The band of the rock of CH3 bonded to Si (mixed with the antisymmetric Si-C stretch of CH3 bonded to Si; the 3rd highest in wavenumber of 3 such; 2 modes per cell) at the reacting site before the step O-SiMe3* + AlMe3 → O-AlMe2* + SiMe4 (earlier: SiMe3(NMe2) binds at O-H and loses NMe2 as HNMe2) on alpha-cristobalite SiO2 (101) surface carrying 4.9 × 10¹⁴ single silanols/cm² (1.6 nm² per periodic cell) was studied in rev-vdW-DF2 (remark: such values missed their lab check in r2SCAN+rVV10; less sure, as it couples to atoms that were held), where its harmonic wavenumber (intensity-weighted mean) equals 659 cm-1.